DFT results

| formula | space group | method | result |
|---|---|---|---|
| CuPO3F | P-1 | DFT (r2SCAN) | offset of the first spectral maximum above the first inflection 0.6 eV |
| Ti2AlGe3 | #38 | r2SCAN with the coupling to phonons | Sommerfeld constant from r2SCAN with any spin-orbit coupling correction included 5.01 mJ/(mol K²) |
| Ba2ZnO3 | #15 | a learned potential, Reuss's bound at 300 K, on a structure that the potential relaxed and DFT didn't | MLIP-predicted bulk modulus (Reuss average) at room temperature 79.7 GPa |
| La3AlO6 | #36 | hybrid DFT (HSE06) | atomic volume 15.5 Å³/atom |